First-principles data

Formula, Symmetry, Functional, Shear modulus (Hill average) [GPa], Young's modulus (Hill average) [GPa], Highest zone-centre vibration of the computed cell [cm⁻¹], Energy of mixing from HfZrTiNi4As4 and HfZrTiNi4P4 in the Pm structure [meV/atom], Poisson's ratio (Hill average), Longitudinal speed of sound in a polycrystal [km/s]
Ni4TiZrHfAsP3, Pm, SevenNet-0 (machine-learned potential), 57.28, 152.9, 369.5, -15.10, 0.335, 5.574